Computed values

| formula | space group | functional | valence-band separation Ev1 − Ev2 [eV] |
|---|---|---|---|
| C4O2SCl4 | C2/c | r2SCAN+rVV10 | 0.02 |
| AlCsSbH | R3m, rhombohedral | r2SCAN+rVV10 | 0.00 |
| LuRa2AsO6 | Fm-3m, cubic | r2SCAN | 0.00 |
| lanthanum thorium oxide La2Th2O7 | P-4m2, tetragonal | r2SCAN | 0.00 |
| potassium rhenium nitride K2ReN3 | Cmcm, orthorhombic | r2SCAN | 0.00 |
| β-As2Te3 | - | r2SCAN+rVV10 | 0.24 |
| C8H6O5Pb | P21/c, monoclinic | r2SCAN+rVV10 | 0.00 |
| C16H20O | P-1, triclinic | r2SCAN+rVV10 | 0.00 |
| LaTeF | P63/mmc, hexagonal | r2SCAN | 0.00 |
| C15H11CrNO3 | P-1 | r2SCAN+rVV10 | 0.00 |
| sodium gallium chloride NaGaCl4 | P212121, orthorhombic | r2SCAN+rVV10 | 0.00 |
| rubidium tin sulfide Rb3SnS3 | C2/m, monoclinic | r2SCAN+rVV10 | 0.54 |
| C10H10O2S2 | P21, monoclinic | r2SCAN+rVV10 | 0.00 |
| C11H18O3 | P21, monoclinic | r2SCAN+rVV10 | 0.00 |
| rubidium erbium thulium selenide Rb2ErTmSe4 | P2/m, monoclinic | r2SCAN+rVV10 | 0.00 |
| KHoC2O6 | C2/c, monoclinic | r2SCAN | 0.39 |
| KDP-type NH6AsO4 | - | r2SCAN | 0.00 |
| ReH7C2O5 | P-1 | r2SCAN+rVV10 | 0.10 |
| magnesium indium gallium selenide MgInGaSe4 | I-4, tetragonal | r2SCAN+rVV10 | 0.00 |
| C4H4Li2O6 | C2 | r2SCAN+rVV10 | 0.02 |
| cadmium zirconium fluoride CdZrF6 | Fm-3m, cubic | r2SCAN | 0.00 |
| C6H14N4O2 | C2/c, monoclinic | r2SCAN+rVV10 | 0.07 |
| C4H6S4 | P21/c, monoclinic | r2SCAN+rVV10 | 0.00 |
| C9H14N4O | P-1, triclinic | r2SCAN+rVV10 | 0.01 |